Calculated properties

1. GdAl₂Si₂ (space group P3̄m1), (112̄0)-oriented surface, 4.2 Å film: r2SCAN meta-GGA mean density of states in a window of roughly ±0.2 eV centred on EF 0.386 states/eV per atom, spin polarization near the Fermi level 7.35 %, maximum local spin moment 6.856 μ_B
2. MgHf₂Pd₉ (space group P4/mmm), zinc dopant on a palladium site (Zn_{Pd}) (site 2 of 4), 1 in 18: r2SCAN meta-GGA mean density of states in a window of roughly ±0.4 eV centred on EF 0.253 states/eV per atom
3. K4ZnBi2 (space group C2221), As substituting for Bi, 1 in 8: r²SCANh calculated largest energy gap near the Fermi level 1.231 eV, calculated E_LUMO − E_HOMO 1.231 eV
4. Ga6P2As3Sb (space group Pmm2): HISS calculated largest energy gap near the Fermi level 1.427 eV, calculated E_LUMO − E_HOMO 1.427 eV